Task: estimate the GGA-PBEsol result for Mn-site Fe in La2MnPt4Si3 (#115) (1 out of 4) (remark: not the ground state).
Answer: electronic DOS in a window of about ±0.4 eV centered on the Fermi energy 0.641 states/eV per atom, spin polarisation in the vicinity of the Fermi level -5.99 %, total magnetization of the cell 13.8 μB and largest local spin magnetic moment μ_spin 3.420 μB

Q: What does r2SCAN+SOC give for Cu2Pt(101) (#141) (10.9 Å thick layer)?
A: The electron work function is 5.0 eV.

Q: What does HSE give for the (110) surface of Mg4Ag5Sn (P4/mmm) (4.8 Å film)?
A: The electron work function is 3.9 eV.

Task: estimate the GGA-PBEsol result for Sn substituting for In in Mg2Pd9In (P4/mmm) (1 in 4).
Answer: electronic DOS in a window of about ±0.4 eV centered on the Fermi energy 0.831 states/eV per atom

Task: estimate the AM05 result for Pd3TiZn2(110) (#123) (8.1 Å thick layer) (remark: doubtful: it includes the strain energy of another functional's geometry).
Answer: surface energy per unit area 1.9 J/m^2

Task: estimate the PET-OMat-S (machine-learned potential) result for NiPdSn8 (#21).
Answer: polycrystalline shear wave velocity 1.600 km/s and Debye temperature ΘD from the average sound velocity 184.4 K

Task: estimate the WC result for HfNi2Ru4Zn (#38) (remark: doubtful: it includes the strain energy of another functional's geometry).
Answer: mixing enthalpy with respect to P-6m2 HfNi6Zn and P-6m2 HfRu6Zn 6.643 meV/atom

Q: What does HSE give for Ba substituting for Sr in SrTaNO2 (I4cm) (1 in 8)?
A: The calculated widest gap in the density of states around EF is 2.757 eV and the calculated energy gap between occupied and unoccupied states is 2.757 eV.
When undoped SrTaNO2 (I4/mcm) is measured, the optical gap is 2.1 eV (powder, diffuse reflectance onset).